| formula | symmetry | theory | remark | spin-wave stiffness constant D [meV Å²] | exchange stiffness A [pJ/m] |
|---|---|---|---|---|---|
| Mg6CrVO8 | P4/mmm | r²SCAN | - | 487 | 1.3 |
| RbTcH2Cl8 | P-1 | r²SCAN | - | 155 | 0.42 |
| silver iron oxide (Ag₃FeO₄) | I-42m, tetragonal | r²SCAN | - | 719 | 7.4 |
| lithium silver iridium oxide (LiAg₃Ir₂O₆) | C2/m, monoclinic | r²SCAN | - | 516 | 2.7 |
| cesium potassium magnesium fluoride (Cs₄KMg₃F₁₂) | Im-3m, cubic | r²SCAN | - | 519 | 0.62 |
| Ba3InSn2O9 | P-3m1 | r²SCAN | - | 737 | 1.3 |
| magnesium iron cobalt germanide (Mg₂FeCoGe₂) | Ibam, orthorhombic | r²SCAN | - | 2690 | 11 |
| europium rhodium boride (Eu₃Rh₈B₆) | Fmmm, orthorhombic | r2SCAN+U | - | 21 | 0.76 |
| intermetallic ZrV₄Mn₅ | P4/mmm, tetragonal | r²SCAN | may be wrong, to judge by measurements | 5590 | 58 |
| Ti₂MnCoRh₂Ga₂ | P-4m2, tetragonal | r²SCAN | - | 1690 | 10 |
| scandium cobalt phosphide (ScCoP) | Pnma, orthorhombic | r²SCAN | - | 429 | 3.7 |
| LiMnTeO₆ | P312, trigonal | r²SCAN | - | 520 | 4.3 |
| rubidium chromium hafnium oxide (RbCr₂HfO₈) | C2/m, monoclinic | r²SCAN | - | 396 | 0.75 |
| Ac3Ni2AlO9 | P-3m1 | r²SCAN | - | 551 | 2.5 |
| intermetallic Nb₂Co₃Zn | P6₃/mmc, hexagonal | r²SCAN | - | 578 | 18 |
| intermetallic V₅Ru₆Ga | Cmmm, orthorhombic | r²SCAN | - | 994 | 7.4 |